reaction hfac* + HI* → Hhfac* + I* on Ru(0001), Hhfac: hexafluoroacetylacetone (enol), hfac: hexafluoroacetylacetonate / RPBE//rev-vdW-DF2 (remark: a lower minimum lies just before the saddle; the top lies below the separated reactants or products) / activation barrier from the separately adsorbed reactants -0.05 eV
Al(CH3)2* + TaF5* -> Al(CH3)2F* + TaF4* on Al-terminated Al3Ta (110) / rev-vdW-DF2 (remark: this method missed its lab check) / activation barrier from the separately adsorbed reactants 0.04 eV